Calculated properties

Crystal & System & Theory & Remark & Adsorption energy penalty vs. the clean surface (positive = weaker binding) [eV] \\
\hline
HCHO adsorbed on Mo(110) precovered with 1.1 PhMe per nm² & cell cross-section 1.75 nm^2 & optB88-vdW//rev-vdW-DF2 & the same calculation in rev-vdW-DF2 missed its lab check on clean surfaces; the clean surface's cell may differ in width & -0.01 \\
OH adsorbed on Ir(211) precovered with 1.6 hfac per nm² & 1.82 nm² cell, hfac: hexafluoroacetylacetonate & optB88-vdW//rev-vdW-DF2 & the same calculation in rev-vdW-DF2 missed its lab check on clean surfaces; the clean surface's cell may differ in width & 0.02 \\
Ru(CH2CHCH2)2(cod) adsorbed on Ru(0001) precovered with 1.9 CH2CHCH2 per nm² & 1.59 nm² cell, cod: 1,5-cyclooctadiene & optB88-vdW//rev-vdW-DF2 & the same calculation in rev-vdW-DF2 missed its lab check on clean surfaces; it may split as it lands & 0.09 \\